DFT results

compound & symmetry & case & functional & remark & binding energy to the dislocation in charge state +1 (positive = attractive) [eV] \\
\hline
cubic Si & Fd-3m, cubic & Cu interstitial at the 90° Shockley partial dislocation, Burgers vector 1/6⟨112⟩, line along ⟨110⟩, glide plane (111), core structure: glide set, with the double-period reconstruction, one defect per 15.4 Å of line & dielectric-dependent r²SCAN hybrid on r²SCAN geometries & the same calculation in r2SCAN missed its lab check & 0.38 \\